Simulation summary

crystal, symmetry, functional, result
SiBiP, Cc, r2SCAN+rVV10, theoretical band gap with SOC 0.00 eV
hexagonal MoFeP2, P63/mmc, r2SCAN, bare plasma frequency ωpl 3.19 eV; rms Fermi velocity ⟨v_F²⟩^(1/2) 4.05 ×10⁵ m/s; ρ0 × λ 19.8 ×10⁻¹⁶ Ω m²; smallest intraband plasma frequency 2.01 eV; maximum plasma frequency 3.64 eV; ρ0λ along the best axis 15.2 ×10⁻¹⁶ Ω m²